Computed values

Crystal & Symmetry & Case & Method & Remark & Relative formation energy of N (most stable site = 0) [eV] \\
\hline
Ta & Im-3m & interstitial N next to a vacancy of Ta & r²SCAN & not checked against measurements & 2.80 \\